Simulation summary

Crystal; System; Method; Remark; Result
ZrO2:(Ba,W) in the polar Pca2₁ phase, on 3.12% and 3.12% of cation sites respectively; fully relaxed, single Zr30BaWO64 SQS; r²SCAN+rVV10; -; "mean Born effective charge on Ba atoms 2.93 e; mean Born effective charge on Zr atoms 5.39 e; mean Born effective charge on W atoms 6.77 e; mean Born effective charge on O atoms -2.68 e"
monoclinic (P21/c) HfO2 with Ba on 6.25% of the cation sites and compensating vacancies on 3.12% of the O sites; clamped to the polar phase's (111) plane at -2% biaxial strain, in its own lowest orientation, one quasi-random Hf30Ba2O62 cell; r²SCAN+rVV10; the monoclinic phase is strongly distorted; "mean Born effective charge on Ba atoms 2.85 e; mean Born effective charge on Hf atoms 5.11 e; mean Born effective charge on O atoms -2.56 e"